First-principles data

Compound	Space group	System	Method	Remark	Result
Ti at the Σ3 (111)[1-10] symmetric tilt grain boundary in bcc Mo	-	substituting for Mo, 2.91 solute atoms per nm²	PBEsol + Landauer transport	the same calculation in r2SCAN missed its lab check on pure metals' clean boundaries; the solute hardly binds there; the solute's site lies off the boundary plane; may not be converged	specific resistance added to the clean boundary's 0.006 fΩ m²; specific resistance 0.779 fΩ m²; mean electron reflection probability 49.4 %; Landauer conductance per area 0.6341 ×10¹⁵ S/m²
Ta(NMe2)5 adsorbed on TiN(111), with a full layer of O in the places of the next N, and H on one O in three	-	coverage 0.62 per nm², reacted: TaC10H31N5 (with H from the surface, unbound)	rev-vdW-DF2	not checked against measurements; an idealized termination; other products may be lower	reactive adsorption energy from the gas (negative if exothermic) -1.16 eV
bare amorphous InGaZnO4	-	reaction Hf(NMe2)3* → Hf(NMe2)2* + NMe2* (further dissociation; following Hf(NMe2)4 → Hf(NMe2)3* + NMe2*; the grafted Hf is bonded to two O of the surface), A = 1.16 nm² per surface cell	r2SCAN+rVV10	one patch of a glass that a learned potential made; other bonds change too	zero-point correction to the activation barrier (from an intermediate) -0.01 eV
one Ru atom on free-standing pristine monolayer h-BN, at 4% biaxial tension	-	-	RPBE on r2SCAN+rVV10 geometries	the same calculation in r2SCAN+rVV10 missed its lab check	binding energy (at its deepest site, against the free atom, positive if bound) 0.73 eV; energy relative to the free atom (at the transition state for passing through) 3.86 eV
a parallel bilayer of boron phosphide on WS2 in AbA Ab stacking	-	sites lettered from the bottom, anions in capitals, strained to a common lattice	rev-vdW-DF2	not checked against measurements; sensitive to the choice of valence shells	energy relative to AbA Bc stacking 44.95 meV per unit cell; interlayer spacing between the facing atomic planes 3.608 Å
amorphous In-Ga-Zn oxide (In:Ga:Zn = 3:1:2)	-	In atom (bonded to 5 O; 3.56 Å from the defect) at an O vacancy (charge +2; the missing O was bonded to 1 In, 1 Ga and 2 Zn; nearest metals Zn at 2.0 Å, Zn at 2.3 Å, In at 2.6 Å, Ga at 2.6 Å and In at 3.3 Å)	r2SCAN	such values missed their lab check, which had only other elements; a learned potential made the glass	quadrupole coupling C_Q of ¹¹⁵In 198 MHz; field-gradient asymmetry η 0.86
gas-phase dissociative ionization e⁻ + Mo(O)MeCl → Mo(O)Me⁺ + Cl + 2 e⁻	-	-	B2GP-PLYP-D3(BJ)//ωB97X-D3(BJ)	not checked against measurements	thermochemical threshold energy at 0 K 12.13 eV
CaSi	Cmcm	V_Si center	RPBE	the same calculation in r2SCAN missed its lab check on diffusion in compounds; a lower path may exist	migration barrier (along a) 3.19 eV; activation energy of diffusion, formation plus migration (along a, stoichiometric crystal at 300 °C) 4.42 eV; migration barrier (along b) 3.19 eV; activation energy of diffusion, formation plus migration (along b, stoichiometric crystal at 300 °C) 4.42 eV